First-principles data

formula	symmetry	system	functional	magnetic moment [μB/atom]
Zr₆FeNi	#69	-	SOGGA	0.04
Mn2Fe2CoPd2Ni	Fmmm	-	HISS	2.25
Sc₃RuCo₂Sn₃(101̄0) surface	#189	6.4 Å thick film	r²SCAN	0.06
GdPd2In	Fm-3m	(110) surface, 9.5 Å film	r²SCAN	1.81